Fe in #229, cleavage through a sheet of Sn on Fe sites in the (100) plane, 3.22 Sn atoms/nm² (1 per 4 primitive surface cells), charge-neutral supercell, cleaved between atomic layers 1.39 Å apart by RPBE on rescaled PBEsol geometries (remark: the same calculation in PBEsol missed its lab check) → change in the relaxed work of separation per Sn atom (its segregation energy from the crystal to the new surface, negative if it embrittles) -2.19 eV, relative change in the relaxed work of separation (from the pure crystal's) -24.4 %